At the r2SCAN level, Cl substituting for O in Cu2O in Pn-3m, No. 224 (total magnetization (μB): 1 for q = 0, 0 for q = -1, metastable minimum for q = 0) (remark: it has rearranged away from the named sites; one charge is never the lowest (negative U); such energies were too low in their lab check) shows a vertical emission energy if radiative (electron capture at charge 0) of 0.39 eV, a vertical photoionization energy (electron release from charge -1) of 0.57 eV, a vertical emission energy if radiative (hole capture at charge -1) of 0.22 eV and a vertical photoionization energy (hole release from charge 0) of 0.40 eV.

At the vdW-DF2 level, HMDSZ adsorbed on clean titanium(0001) (associative (non-dissociative) adsorption at 0.84 nm⁻²) (remark: the same calculation in r2SCAN+rVV10 missed its lab check; at best metastable, as a reacted form is lower in r2SCAN+rVV10) shows an adsorption energy (negative if bound) of -0.50 eV.

According to optB88-vdW//rev-vdW-DF2, an adlayer of AlCl on Rh(100) (1.16 nm² cell) (remark: not checked against measurements; a forced packing, past saturation) has a mean adsorption energy per adsorbate (negative if bound) (13.8 per nm²) of -2.51 eV.

According to r2SCAN, heavily doped AlP (F-43m) with 1.56% substitution of P by C ([C] = 3.8×10²⁰ cm⁻³) (neutral dopants in a periodic supercell, undoped r2SCAN lattice parameters, without SOC) (remark: not checked against measurements) has a Fermi level below the valence band edge (undoped host with as many holes in rigid bands) of 0.080 eV and a density of states at the Fermi level (undoped host with as many holes in rigid bands) of 6.9e+21 per eV per cm³.